Simulation summary

| formula | symmetry | system | method | remark | result |
|---|---|---|---|---|---|
| adsorbed CO on the Mo–Si-terminated t-MoSi2(110) surface (t = tetragonal) | - | - | r2SCAN+rVV10//rev-vdW-DF2 | the same calculation in rev-vdW-DF2 missed its lab check | adsorption energy, with more negative values meaning stronger binding -2.08 eV; formation energy relative to CH4(g), H2O(g) and H2(g) 0.99 eV |
| 180° ferroelectric domain wall lying in the (10-10) plane of wurtzite Al0.750Mg0.167Ta0.083N | - | IDB* zigzag wall, one random alloy configuration, 216-site supercell | r2SCAN+rVV10 | - | a (single domain) 3.192 Å; unit-cell parameter c in the single-domain state 4.978 Å |
| *SiH3SiH → *SiH3 + *SiH on the Si-terminated (111) facet of C54-TiSi2 | - | - | optB88-vdW//rev-vdW-DF2 | the same calculation in rev-vdW-DF2 missed its lab check; the saddle has no imaginary mode on a rigid slab | activation energy (Ea) relative to the adsorbed reactant state 0.52 eV |
| HfZrO4 | Pc, no. 7 | oxygen vacancy, polar orthorhombic, layer-by-layer Hf/Zr ordering on (001), defect charge 0, O site (nearest neighbors: 2 Hf at 2.12–2.24 Å, 2 Zr at 2.15–2.26 Å) | r2SCAN | the vacancy's electrons may be shared out unevenly | q_Bader(O) averaged over 2 atoms 2.6 Å from the defect center -1.35 e; q_Bader(O) averaged over 2 atoms 2.8 Å from the defect center -1.33 e; Bader charge of one O atom 3.2 Å from the defect center -1.32 e; Bader charge of one O atom 3.4 Å from the defect center -1.32 e; Bader charge of one O atom 3.5 Å from the defect center -1.34 e; q_Bader(O) averaged over 2 atoms 3.6 Å from the defect center -1.33 e |
| amorphous In-Ga-Zn oxide (In:Ga:Zn = 2:2:1) | - | Ga atom (bonded to 5 O; 2.55 Å from the defect) at interstitial H (charge +1; as a hydroxyl; nearest metals Ga at 2.4 Å, Zn at 2.5 Å, Ga at 2.5 Å, Ga at 2.8 Å and In at 2.9 Å) | r2SCAN | such values missed their lab check; a learned potential made the glass; includes a lasting rearrangement of the glass | NQCC C_Q for Ga-71 15.5 MHz; quadrupolar asymmetry 0.20 |
| amorphous SiO2 with 4.1 OH per nm² | - | SnCl4 adsorbed, 1.45 nm² cell | r2SCAN+rVV10 | not checked against measurements; one patch of a glass that a learned potential made; the slab has a lower form | molecular adsorption energy (negative if bound) -0.70 eV |
| gaseous InF3(CO) | - | name: carbonyltrifluoroindium | binary-encounter-Bethe (BEB) theory on Hartree-Fock orbitals with an ωB97M-V threshold | not checked against measurements | 200 eV total electron ionisation (EI) cross-section 8.15 Å²; 500 eV total electron ionisation (EI) cross-section 5.50 Å²; 1000 eV total electron ionisation (EI) cross-section 3.54 Å² |
| AlN (wurtzite), Zn content 16.7% and Zr content 16.7% of cation sites | - | film orientation (0001), -2% biaxial strain, Al32Zn8Zr8N48 simulation cell, one quasi-random structure | LDA | not checked against measurements | low-frequency dielectric constant for E ⊥ c, clamped cell 10.42; clamped static relative permittivity along the c axis 13.58 |
| gas-phase ion-pair process e⁻ + SiOF(OH) → SiOF⁺ + OH⁻ + e⁻ | - | - | B2GP-PLYP-D3(BJ)//ωB97X-D3(BJ) | not checked against measurements | thermochemical threshold at 0 K 13.57 eV |
| glassy Ta2O5 | - | reaction Ta-O + NH3 → Ta-NH2 + H-O of one molecule with one Ta-O bond, single typical site: bond length 2.07 Å, Ta under attack with 6 O neighbors, departing O with 3 Ta neighbors and angles to the bond of 106° and 106° | r2SCAN on r2SCAN+rVV10 geometries | not checked against measurements; a learned potential made the glass; other bonds change too; the search is unsure in glasses with a metal | pre-reactive complex energy relative to the separated reactants (free molecule and empty glass) 0.71 eV |
| HfO2:Sc (Pca2₁, 12.5% cation-site substitution, 3.12% of O sites vacant for charge balance) | - | (001) layer strained biaxially by -2%, random alloy modelled by a single Hf28Sc4O62 SQS, no domain walls, long axis as 1 and polarization direction as 3, fluorite taken as the nonpolar reference | r2SCAN+rVV10 | - | e33 (clamped-ion) 0.55 C m⁻²; ion-relaxation contribution to e33 -1.12 C m⁻²; frozen-ion elastic constant C33 468 GPa |
| gaseous ClOF | - | name: fluorooxochlorine | ωB97X-D3(BJ) | - | zero-point vibrational energy (ZPVE) 0.133 eV |
| TaNI2* dissociation into TaI2* and N* on the N-terminated ε-TaN(10-11) surface | - | - | r2SCAN+rVV10//rev-vdW-DF2 | this method puts whole depositions too far uphill | energy of reaction with all species adsorbed separately 1.15 eV |
| an isolated pair of neutral Ne and I atoms | - | lowest electronic state found, spin-unrestricted | scalar-relativistic r2SCAN | - | expectation value of the S² operator with the atoms 1.1 Å apart 0.76; expectation value of the S² operator with the atoms 1.2 Å apart 0.76; expectation value of the S² operator with the atoms 1.3 Å apart 0.75; expectation value of the S² operator with the atoms 1.4 Å apart 0.75; expectation value of the S² operator with the atoms 1.5 Å apart 0.75; expectation value of the S² operator with the atoms 1.6 Å apart 0.75 |
| non-crystalline In–Ga–Zn oxide with [In]:[Ga]:[Zn] = 2:1:2 | - | In atom (with a share of the trapped electrons; neighbours O at 2.15, 2.15, 2.17 and 2.20 Å; nearest metal Zn at 2.73 Å; 1.88 Å from the defect) at an O vacancy (charge 0; the missing O was bonded to 1 In, 1 Ga and 2 Zn; nearest metals Zn at 1.5 Å, Ga at 1.7 Å, In at 1.9 Å, Zn at 2.6 Å and Zn at 3.6 Å) | r2SCAN | a learned potential made the glass | increase in s-electron count within the atomic sphere relative to the same atom without the defect 0.06 |
| the reactant complex of the gas-phase abstraction Ni(tmeda)Cl2 + CH3 → Ni(CH3N(CH3)CH2CHN(CH3)CH3)Cl2 + CH4 | - | doublet; tmeda: tetramethylethylenediamine | r2SCAN-D4//ωB97X-D3(BJ) | not checked against measurements; spin-contaminated | enthalpy relative to the separated reactants at 298 K -8.4 kJ mol⁻¹ |